Simulation summary

## Sn$_{2}$GeSi$_{3}$N$_{8}$ [Pm]
PBE0@PBE results
calculated maximum gap around the Fermi energy: 3.832 eV
calculated electronic gap between occupied and empty levels: 3.832 eV